Computed values

- reactant complex of the gas-phase abstraction Ru(Me-amd)2(CO)2 + CH3 → Ru(CH3NC(CH3)NCH2)(Me-amd)(CO)2 + CH4, doublet; Me-amd: N,N'-dimethylacetamidinate: r2SCAN-D4//ωB97X-D3(BJ) (remark: not checked against measurements) enthalpy at 298 K relative to the separated reactants -5.4 kJ/mol
- product complex (PC) for the ligand exchange WH2(O)F2(g) + BH3(g) → WH3(O)F(g) + BH2F(g), singlet: PW6B95-D3(BJ)//ωB97X-D3(BJ) (ωB97X-V for some structures) (remark: not checked against measurements) enthalpy at 298 K relative to the separated reactants -125.0 kJ/mol
- product complex of the gas-phase ligand metathesis InF3 + Al(N(CH3)2)3 → In(N(CH3)2)F2 + Al(N(CH3)2)2F, singlet: ωB97M-V//ωB97X-D3(BJ) (remark: not checked against measurements) enthalpy at 298 K relative to the separated reactants -327.2 kJ/mol
- the reactant complex of the gas-phase protolysis Al(CH3O)F2 + CH3OH → Al(CH3O)2F + HF, singlet: r2SCAN-D4//ωB97X-D3(BJ) (remark: not checked against measurements) enthalpy at 298 K relative to the separated reactants -128.5 kJ/mol
- the reactant complex of the gas-phase oxidative addition Cu(acac) + HI → CuH(acac)I, singlet; acac: acetylacetonate: r2SCAN-D4//ωB97X-D3(BJ) (remark: not checked against measurements) enthalpy at 298 K relative to the separated reactants -86.3 kJ/mol
- initial complex formed between InCl3 and SiHCl in the gas phase en route to the insertion product In(SiHCl2)Cl2, singlet: r2SCAN-D4//ωB97X-D3(BJ) (remark: not checked against measurements) enthalpy at 298 K relative to the separated reactants -106.6 kJ/mol
- product complex of the gas-phase ligand exchange Pt(CH3)2(cod) + AlI3 → Pt(CH3)(cod)I + Al(CH3)I2, singlet; cod: 1,5-cyclooctadiene: PBE0-D3(BJ)//ωB97X-D3(BJ) (remark: not checked against measurements) enthalpy at 298 K relative to the separated reactants -120.2 kJ/mol
- reactant complex (RC) of the silylation RhCl3(g) + Si2Cl6(g) → Rh(SiCl3)Cl2(g) + SiCl4(g), singlet: r2SCAN-D4//ωB97X-D3(BJ) (remark: not checked against measurements; a ground state's spin is unsure) enthalpy at 298 K relative to the separated reactants -66.9 kJ/mol
- product complex of the gas-phase ligand exchange ScCp2Cl + GeH4 → ScHCp2 + GeH3Cl, singlet: ωB97M-V//ωB97X-D3(BJ) (remark: not checked against measurements) enthalpy at 298 K relative to the separated reactants 91.6 kJ/mol
- intermediate of the gas-phase ligand exchange Rh(Me-amd)(CO)2 + SiH3N(CH3)2 → Rh(N(CH3)2)(CO)2 + SiH3N(C(CH3)(NCH3))(CH3), singlet, with both the old and the new bonds; Me-amd: N,N'-dimethylacetamidinate: ωB97M-V//ωB97X-D3(BJ) (remark: not checked against measurements) enthalpy at 298 K relative to the separated reactants -13.3 kJ/mol
- initial complex formed between WBr5 and SiHCl in the gas phase en route to the insertion product W(SiHBrCl)Br4, doublet: ωB97M-V//ωB97X-D3(BJ) (remark: not checked against measurements; strong spin-orbit coupling is left out) enthalpy at 298 K relative to the separated reactants -117.3 kJ/mol
- product complex (PC) for Si(OCH3)2(OH)2 + H2O → Si(OCH3)(OH)3 + CH3OH (protolysis, gas phase), singlet: ωB97M-V//ωB97X-D3(BJ) (remark: not checked against measurements) enthalpy at 298 K relative to the separated reactants -30.8 kJ/mol
- intermediate of the gas-phase reaction Zr(N(CH3)2)4 + Si(NH2)4 → Zr(N(CH3)2)3(NH2) + Si(NH2)3(N(CH3)2), singlet, with both the old and the new bonds; second reactant: a molecular model of an amino group; surface modeled: silicon nitride: ωB97M-V//ωB97X-D3(BJ) (remark: not checked against measurements) enthalpy at 298 K relative to the separated reactants -73.3 kJ/mol
- the product complex of the gas-phase protolysis Rh(Me-amd)(CO)2 + N2H4 → Rh(NH2NH)(CO)2 + HMe-amd, singlet; HMe-amd: N,N'-dimethylacetamidine, Me-amd: N,N'-dimethylacetamidinate: PW6B95-D3(BJ)//ωB97X-D3(BJ) (remark: not checked against measurements) enthalpy at 298 K relative to the separated reactants -15.7 kJ/mol
- the reactant complex of the gas-phase ligand exchange Ti(CH3)2Cp2 + AlCl3 → Ti(CH3)Cp2Cl + Al(CH3)Cl2, singlet: PBE0-D3(BJ)//ωB97X-D3(BJ) (remark: not checked against measurements) enthalpy at 298 K relative to the separated reactants -102.2 kJ/mol
- reactant complex (RC) for the abstraction AlF3(g) + GeH3(g) → AlF2(g) + GeH3F(g), doublet: PW6B95-D3(BJ)//ωB97X-D3(BJ) (remark: not checked against measurements) enthalpy at 298 K relative to the separated reactants -40.2 kJ/mol
- reactant complex of the gas-phase abstraction Ir(acac)(CO)2 + F → Ir(CH3C(O)CHC(CH2)O)(CO)2 + HF, doublet; acac: acetylacetonate: r2SCAN-D4//ωB97X-D3(BJ) (remark: not checked against measurements) enthalpy at 298 K relative to the separated reactants -225.0 kJ/mol
- product complex (PC) for the ligand exchange SnH3Cl(g) + AlH3(g) → SnH4(g) + AlH2Cl(g), singlet: ωB97M-V//ωB97X-D3(BJ) (remark: not checked against measurements) enthalpy at 298 K relative to the separated reactants -104.3 kJ/mol
- initial complex formed between PtCl2(CO)2 and SiHCl in the gas phase en route to the insertion product Pt(SiHCl2)Cl(CO)2, singlet: PW6B95-D3(BJ)//ωB97X-D3(BJ) (remark: not checked against measurements) enthalpy at 298 K relative to the separated reactants -59.5 kJ/mol
- intermediate in the gas-phase ligand-exchange reaction RhF6 + Zn(C2H5)2 → Rh(C2H5)F5 + Zn(C2H5)F, quartet, whose only reacting bonds are the old Zn-C and the new Zn-F: PW6B95-D3(BJ)//ωB97X-D3(BJ) (remark: not checked against measurements) enthalpy at 298 K relative to the separated reactants -383.4 kJ/mol
- product complex of the gas-phase ligand exchange Sn(N(CH3)2)4 + BH3 → SnH(N(CH3)2)3 + BH2N(CH3)2, singlet: r2SCAN-D4//ωB97X-D3(BJ) (remark: not checked against measurements) enthalpy at 298 K relative to the separated reactants -245.3 kJ/mol
- reactant complex of the gas-phase protolysis MoOCl3 + HN(CH3)2 → MoO(N(CH3)2)Cl2 + HCl, doublet: PW6B95-D3(BJ)//ωB97X-D3(BJ) (remark: not checked against measurements) enthalpy at 298 K relative to the separated reactants -143.2 kJ/mol
- product complex (PC) for the ligand exchange GaF3(g) + SiH2I2(g) → GaF2I(g) + SiH2FI(g), singlet: PBE0-D3(BJ)//ωB97X-D3(BJ) (remark: not checked against measurements) enthalpy at 298 K relative to the separated reactants -153.6 kJ/mol
- an intermediate of the gas-phase ligand exchange Ni(tmeda)Cl2 + AlI3 → Ni(tmeda)ClI + AlClI2, triplet, with both the old and the new bonds; tmeda: tetramethylethylenediamine: ωB97M-V//ωB97X-D3(BJ) (remark: not checked against measurements) enthalpy at 298 K relative to the separated reactants -139.5 kJ/mol